DFT results

1. (111) surface of CoSi2, terminated by a Si-Co-Si trilayer and initially bare, after adsorbing 16.4 Cl per square nanometre, 1.10 nm² surface cell: r2SCAN+rVV10 (remark: a rebuilt layer, which a real surface needn't reach; from a provisional projection; r2SCAN+rVV10's magnetism here may be an artefact) ⟨ICOHP⟩ of intact Si–Co back bonds, before modification, surface Si sites taking up 1 added Cl -2.43 eV, bond-averaged ICOHP for intact back bonds from surface Si with 1 added Cl to neighboring Co, after modification -1.83 eV